## Ca₃InAsO₃ (space group P6₃/mmc)
MACE-MPA-0 (machine-learned potential) results
remark: without LO-TO splitting
highest Γ-point phonon frequency: 735 cm^-1

## Te₂As₂S (space group R3̄m), pressure: 4 GPa
rev-vdW-DF2 results
remark: without LO-TO splitting
highest Γ-point phonon frequency: 230 cm^-1